Calculated properties

We ran DFT-PBE on a S-for-N substitution (S_{N}) (next to 6 Nb) in TaNb4CN4 [P-6m2, no. 187] (1/16 substitution) and found that its lattice constant a is 2.995 Å, its lattice constant c is 14.53 Å, its mean distance from the doped site to its 6 nearest neighbours is 2.361 Å and its change in volume per atom is 2.155 %.

We ran PET-OMat-S (machine-learned potential) on Pb4Ga2NbVO12 [I4/mmm] and found that its volume is 13 Å³/atom.